| crystal | system | functional | remark | result |
|---|---|---|---|---|
| Cl–Si bond scission of SiCl* to Cl* + Si* over Mo(321) | - | harmonic transition-state theory on rev-vdW-DF2 | this method missed its lab check on barriers; the saddle is mainly another motion than the bond's breaking | base-10 logarithm of the forward reaction rate constant in s⁻¹ at 200 °C 12.0; base-10 logarithm of the forward reaction rate constant in s⁻¹ at 300 °C 12.0; base-10 logarithm of the forward reaction rate constant in s⁻¹ at 400 °C 12.0; log10 of the reverse rate constant in s⁻¹ at 300 °C, per site at unit coverages 0.3 |
| F–Si bond scission of SiF* to F* + Si* over Rh(111) | - | harmonic transition-state theory on RPBE//rev-vdW-DF2 | - | base-10 logarithm of the forward reaction rate constant in s⁻¹ at 200 °C -8.9; base-10 logarithm of the forward reaction rate constant in s⁻¹ at 300 °C -5.1; base-10 logarithm of the forward reaction rate constant in s⁻¹ at 400 °C -2.4; log10 of the reverse rate constant in s⁻¹ at 300 °C, per site at unit coverages 11.9 |
| elementary step Al(CH<sub>3</sub>)F<sub>2</sub>* + * → Al(CH<sub>3</sub>)F* + F* on W(110) | - | harmonic transition-state theory on optB88-vdW//rev-vdW-DF2 | the same calculation in rev-vdW-DF2 missed its lab check on barriers | base-10 logarithm of the forward reaction rate constant in s⁻¹ at 200 °C 6.3; base-10 logarithm of the forward reaction rate constant in s⁻¹ at 300 °C 7.5; base-10 logarithm of the forward reaction rate constant in s⁻¹ at 400 °C 8.4; log10 of the reverse rate constant in s⁻¹ at 300 °C, per site at unit coverages 11.5; log10 of the reactive sticking coefficient at 300 °C 0.0 |
| dissociation of adsorbed Al(C<sub>2</sub>H<sub>5</sub>)<sub>3</sub>F into adsorbed Al(C<sub>2</sub>H<sub>5</sub>)<sub>3</sub> and F on the Al/Ir-terminated IrAl(110) surface | - | harmonic transition-state theory on RPBE//rev-vdW-DF2 | a bond is so stretched that an adsorbate may be little more than its pieces | base-10 logarithm of the forward reaction rate constant in s⁻¹ at 200 °C 1.5; base-10 logarithm of the forward reaction rate constant in s⁻¹ at 300 °C 3.6; base-10 logarithm of the forward reaction rate constant in s⁻¹ at 400 °C 5.1; log10 of the reverse rate constant in s⁻¹ at 300 °C, per site at unit coverages 2.2 |
| elementary step *HCN → *CH + *N on the Si/Ti-terminated (131) facet of TiSi<sub>2</sub> (C54 structure, a < b < c) | - | harmonic transition-state theory on r²SCAN+rVV10//rev-vdW-DF2 | the same calculation in rev-vdW-DF2 missed its lab check on barriers; the surface itself rearranges | base-10 logarithm of the forward reaction rate constant in s⁻¹ at 200 °C 7.5; base-10 logarithm of the forward reaction rate constant in s⁻¹ at 300 °C 8.5; base-10 logarithm of the forward reaction rate constant in s⁻¹ at 400 °C 9.2 |
| the reaction CH3* → CH2* + H* on Mo/N-terminated β-Mo2N(001) | - | harmonic transition-state theory on optB88-vdW//rev-vdW-DF2 | the same calculation in rev-vdW-DF2 missed its lab check on barriers | base-10 logarithm of the forward reaction rate constant in s⁻¹ at 200 °C 6.9; base-10 logarithm of the forward reaction rate constant in s⁻¹ at 300 °C 8.0; base-10 logarithm of the forward reaction rate constant in s⁻¹ at 400 °C 8.7; log10 of the reverse rate constant in s⁻¹ at 300 °C, per site at unit coverages 5.7 |
| reaction IrO(hfac)* → Ir(hfac)* + O* on Ir(111) | hfac: hexafluoroacetylacetonate | harmonic transition-state theory on RPBE//rev-vdW-DF2 | - | base-10 logarithm of the forward reaction rate constant in s⁻¹ at 200 °C 13.0; base-10 logarithm of the forward reaction rate constant in s⁻¹ at 300 °C 13.1; base-10 logarithm of the forward reaction rate constant in s⁻¹ at 400 °C 13.1; log10 of the reverse rate constant in s⁻¹ at 300 °C, per site at unit coverages -1.5 |
| conversion of surface-bound cyclo[C(C(C)(CH<sub>3</sub>))CHCHC(C)CHCH] to cyclo[C(C(C)(CH<sub>3</sub>))CHCC(C)CHCH] by O adatoms, with OH* as co-product, on Ru(10-11) | - | harmonic transition-state theory on RPBE//rev-vdW-DF2 | - | log10(k<sub>f</sub>/s⁻¹) at 200 °C, per site at unit coverages -3.7; log10(k<sub>f</sub>/s⁻¹) at 300 °C, per site at unit coverages -0.7; log10(k<sub>f</sub>/s⁻¹) at 400 °C, per site at unit coverages 1.3; log10 of the reverse rate constant in s⁻¹ at 300 °C, per site at unit coverages 5.6 |
| Rh–ligand bond breaking in Rh(CH<sub>3</sub>CH(CH<sub>2</sub>)CH<sub>3</sub>)F<sub>3</sub>* to produce RhF<sub>3</sub>* + CH<sub>3</sub>CH(CH<sub>2</sub>)CH<sub>3</sub>* on the Al/Rh-terminated RhAl(110) slab | - | harmonic transition-state theory on optB88-vdW//rev-vdW-DF2 | the same calculation in rev-vdW-DF2 missed its lab check on barriers; an earlier saddle may be higher | base-10 logarithm of the forward reaction rate constant in s⁻¹ at 200 °C -0.8; base-10 logarithm of the forward reaction rate constant in s⁻¹ at 300 °C 1.8; base-10 logarithm of the forward reaction rate constant in s⁻¹ at 400 °C 3.7; log10 of the reverse rate constant in s⁻¹ at 300 °C, per site at unit coverages 13.1 |
| the reaction CF4* → CF3* + F* on Cu(111) | - | harmonic transition-state theory on rev-vdW-DF2 | this method missed its lab check on barriers | base-10 logarithm of the forward reaction rate constant in s⁻¹ at 200 °C -5.1; base-10 logarithm of the forward reaction rate constant in s⁻¹ at 300 °C -1.8; base-10 logarithm of the forward reaction rate constant in s⁻¹ at 400 °C 0.5; log10 of the reverse rate constant in s⁻¹ at 300 °C, per site at unit coverages -0.1; log10 of the reactive sticking coefficient at 300 °C -15.5 |
| rearrangement of adsorbed Ta(CH<sub>3</sub>O)<sub>3</sub>(NH<sub>3</sub>) to adsorbed Ta(CH<sub>3</sub>OH)(CH<sub>3</sub>O)<sub>2</sub>(NH<sub>2</sub>) on the N-terminated (10-11) surface of ε-TaN | - | harmonic transition-state theory on RPBE//rev-vdW-DF2 | the barrier may be too low, as DFT didn't follow the whole path | base-10 logarithm of the forward reaction rate constant in s⁻¹ at 200 °C 4.7; base-10 logarithm of the forward reaction rate constant in s⁻¹ at 300 °C 6.3; base-10 logarithm of the forward reaction rate constant in s⁻¹ at 400 °C 7.4; log10 of the reverse rate coefficient in s⁻¹ at 300 °C 10.5 |
| CH<sub>3</sub>N* → CH<sub>2</sub>N* + H* on the Si-terminated CoSi<sub>2</sub>(111) surface | - | harmonic transition-state theory on r²SCAN+rVV10//rev-vdW-DF2 | the same calculation in rev-vdW-DF2 missed its lab check on barriers | base-10 logarithm of the forward reaction rate constant in s⁻¹ at 200 °C 6.6; base-10 logarithm of the forward reaction rate constant in s⁻¹ at 300 °C 7.5; base-10 logarithm of the forward reaction rate constant in s⁻¹ at 400 °C 8.2; log10 of the reverse rate constant in s⁻¹ at 300 °C, per site at unit coverages 4.6 |